According to r2SCAN+SOC, the Ag3RbSe2(110) surface (space group C2/m) (8.3 Å slab) has an ionization potential of 4.34 eV. At the HSE level, Al on the Ge site (Al_Ge) (site 2 of 5) in Ge5Si (space group P2_1) (1 in every 20 substituted) shows a calculated widest gap near the Fermi level of 0.392 eV and a calculated gap between filled and empty levels of 0.000 eV. According to r²SCAN, a neutral native Ir interstitial (Ir_i) in F6Fr3Ir (space group Fm-3m) (30-atom supercell) has a net spin moment of the cell of 1 μB. According to PBEsol+D3(BJ), a neutral In-on-Al antisite defect (In_Al) in AlIn2P3 (space group C222_1) (24-atom cell, μi = μi(pure element)) (remark: doubtful: it includes the strain energy of another functional's geometry) has a formation energy of 0.72 eV. At the DD-RSH-CAM level, MgAlGaO4 (space group Cm) shows a calculated band gap of 7.18 eV. According to r2SCAN+rVV10, Mn on the Li site (Mn_Li) in BBaLiO3 (space group P2_1/c) (1 in every 4 substituted) has a net spin moment of the cell of 4 μB and a largest spin moment on one atom of 3.764 μB. According to LDA, a (100) surface slab of Te2Y (approximately 11 Å thick, with Se on the outermost Te sites) has a work function of 5.87 eV. At the r²SCAN level, CoGe2NiTi2 (space group Pmc2_1) shows a formation energy of -0.63 eV per atom. At the LDA level, Al2MoW5 (space group P-4m2) shows a density of states within about 0.4 eV of the Fermi level of 0.405 states/eV per atom. At the vdW-DF-C09 level, CuO4Zn3 (space group Pm-3m) (remark: doubtful: the cell and its end members may not have kept one structure) shows an energy of mixing from ZnO and CuO in the Fm-3m structure of -9.055 meV/atom. According to r2SCAN+rVV10, AlB5N6 (space group P-62m) (remark: doubtful: the cell and its end members may not have kept one structure) has an energy of mixing from BN and AlN in the P-6m2 structure of 163.1 meV/atom. At the r²SCAN level, As4CdGeSiZn (space group I-4) shows an elastic Debye temperature of 316.1 K. At the r²SCAN level, the Cs4O4Pt(001) surface (space group I4/m) (8.8 Å slab) shows a surface energy of 0.24 J/m². According to MN12-SX, W2S2SeTe (space group P3m1) has a calculated widest gap near the Fermi level of 0.205 eV and a calculated gap between filled and empty levels of 0.205 eV. At the HSE06+D3(BJ) level, P2S6V (space group R3) shows a largest spin moment on one atom of 1.587 μB. At the r²SCAN level, FeHfZr2 (space group Cmc2_1) shows a density of states within about 0.4 eV of the Fermi level of 1.141 states/eV per atom and an energy of mixing from Zr3Fe and Hf3Fe in the Cmcm structure of -1.066 meV/atom.